DFT results

r2SCAN gives LaMg2Pd in Cmcm a ρ_calc of 5.13 g/cm3, an energy above the convex hull of competing phases of -29 meV/atom, a cohesive energy (E_coh) of 3.40 eV atom⁻¹ and a N(EF) of 0.52 per eV per atom.
r2SCAN+rVV10 predicts that Cd2Sn2SbP3 in C2 has a ρ_calc of 5.16 g/cm3, an energy above the convex hull of competing phases of 25 meV/atom and a cohesive energy (E_coh) of 2.99 eV atom⁻¹.